DFT results

Calculations on iron zinc silicide (Fe2ZnSi) (P4/mmm) (+4.5% uniaxial strain along [001]) with TM yield a density of states within about 0.2 eV of the Fermi level of 0.986 states/eV per atom, a mean Fermi velocity of 2.630 10⁵ m/s, a spin polarisation near the Fermi level of -66.93 %, a largest spin moment on one atom of 0.739 μB, an energy relative to the unstrained cell of 10.20 meV/atom and a uniaxial stress, positive in tension of 6.603 GPa.
With WC, we obtain for indium oxide (In3O) (P6322) a density of states within about 0.2 eV of the Fermi level of 0.223 states/eV per atom.
With r2SCAN meta-GGA, we obtain for CoLi7 intermetallic (Fm-3m) (remark: not the ground state) a density of states within about 0.2 eV of the Fermi level of 0.401 states/eV per atom, a spin polarisation near the Fermi level of -6.54 % and a largest spin moment on one atom of 2.043 μB.
With DFT-LDA, we obtain for Mo4NiGaC2 (P-6m2) a density of states within about 0.2 eV of the Fermi level of 0.817 states/eV per atom.
Calculations on gold lead germanide (Au5PbGe) (P4/mmm) with DFT-LDA yield a density of states within about 0.2 eV of the Fermi level of 0.327 states/eV per atom, a shear modulus (Hill average) of 14.48 GPa, a Young's modulus (Hill average) of 41.89 GPa, an elastic constant C11 of 147.2 GPa, an elastic constant C12 of 117.5 GPa and an elastic constant C13 of 119.8 GPa.
Calculations on strontium indium germanide (Sr2In6Ge) (P-3m1) with r2SCAN+SOC yield a density of states within about 0.2 eV of the Fermi level of 0.452 states/eV per atom.
With MN15-L, we obtain for rubidium potassium ruthenium fluoride (Rb2KRuF6) (Fm-3m) (remark: doubtful: the average over energy may be far from the value at the Fermi level itself, and can even change the other way) a density of states within about 0.2 eV of the Fermi level of 0.808 states/eV per atom.
With r2SCAN meta-GGA, we obtain for Ta3Ni4 (I4/mmm) (+2% uniaxial strain along [100]) a density of states within about 0.2 eV of the Fermi level of 0.471 states/eV per atom, an energy relative to the unstrained cell of 2.532 meV/atom and a uniaxial stress, positive in tension of 2.919 GPa.
Calculations on copper tin telluride (Cu2SnTe3) (Imm2) (at 2 GPa) with optB86b-vdW yield a density of states within about 0.2 eV of the Fermi level of 0.122 states/eV per atom.
With HSE06 hybrid DFT, we obtain for zirconium titanium aluminum arsenide (ZrTi5AlAs2) (Amm2) (on the lattice of Hf5ZrAlAs2) a density of states within about 0.2 eV of the Fermi level of 0.257 states/eV per atom.
With DFT (PBEsol), we obtain for Mo2Al3 intermetallic (I4/mmm) (at 1.5 GPa) a density of states within about 0.2 eV of the Fermi level of 0.532 states/eV per atom.
Calculations on A15 Nb3Si (Pm-3n) (+2.4% uniaxial strain along [001], other dimensions held) with DFT-LDA yield a density of states within about 0.2 eV of the Fermi level of 1.283 states/eV per atom.
With r2SCAN+rVV10, we obtain for HfMo5 intermetallic (Cmmm) (on the lattice of TiMo5) a density of states within about 0.2 eV of the Fermi level of 0.427 states/eV per atom.
Calculations on TiCu2Zn intermetallic (P4/mmm) with r2SCAN meta-GGA yield a density of states within about 0.2 eV of the Fermi level of 0.811 states/eV per atom and a mean Fermi velocity of 4.238 10⁵ m/s.
Calculations on VSiC2 (R3m) with DFT (PBEsol) yield a density of states within about 0.2 eV of the Fermi level of 0.532 states/eV per atom, a mean Fermi velocity of 2.530 10⁵ m/s, a shear modulus (Hill average) of 94.27 GPa, a Young's modulus (Hill average) of 246.3 GPa, an elastic constant C11 of 402.7 GPa and an elastic constant C12 of 132.7 GPa.
With DFT (PBEsol), we obtain for CdSnGePAs (P1) a density of states within about 0.2 eV of the Fermi level of 0.099 states/eV per atom, a shear modulus (Hill average) of 25.48 GPa, a Young's modulus (Hill average) of 66.79 GPa, a Poisson's ratio (Hill average) of 0.311, a longitudinal speed of sound in a polycrystal of 4.007 km/s and a transverse speed of sound in a polycrystal of 2.100 km/s.
With BEEF-vdW, we obtain for vanadium palladium silicide (V2PdSi2) (P4/mbm) a density of states within about 0.2 eV of the Fermi level of 0.884 states/eV per atom.
With r2SCAN meta-GGA, we obtain for NiCu5 intermetallic (Cmmm) (at 2.5 GPa) a density of states within about 0.2 eV of the Fermi level of 0.358 states/eV per atom.
With WC, we obtain for AgAl3 intermetallic (P63/mmc) (on the lattice of RuAl3) a density of states within about 0.2 eV of the Fermi level of 0.440 states/eV per atom.
With DFT-LDA, we obtain for Ni4ZnGaN2 (P-6m2) a density of states within about 0.2 eV of the Fermi level of 0.769 states/eV per atom.
Calculations on Co2PtAl4 intermetallic (Imm2) with DFT (PBEsol) yield a density of states within about 0.2 eV of the Fermi level of 0.490 states/eV per atom, a shear modulus (Hill average) of 61.96 GPa, a Young's modulus (Hill average) of 163.8 GPa, a Poisson's ratio (Hill average) of 0.322, a longitudinal speed of sound in a polycrystal of 5.586 km/s and a transverse speed of sound in a polycrystal of 2.861 km/s.
With MS0, we obtain for potassium scandium ruthenium oxide (K2ScRuO6) (Fm-3m) a density of states within about 0.2 eV of the Fermi level of 0.397 states/eV per atom.
Calculations on thallium copper oxide (TlCuO2) (P63/mmc) (+3% biaxial strain in the (0001) plane) with r2SCAN meta-GGA (remark: doubtful: the average over energy may be far from the value at the Fermi level itself, and can even change the other way) yield a density of states within about 0.2 eV of the Fermi level of 0.659 states/eV per atom.
With r2SCAN meta-GGA, we obtain for niobium cobalt silicide (NbCo3Si4) (R3) a density of states within about 0.2 eV of the Fermi level of 0.804 states/eV per atom.